DFT results

crystal; functional; remark; thermochemical threshold energy at 0 K [eV]
the gas-phase dissociative ionization e⁻ + Se(OH)(OiPr) → Se(OH)⁺ + OiPr + 2 e⁻; B2GP-PLYP-D3(BJ)//ωB97X-D3(BJ); not checked against measurements; 11.60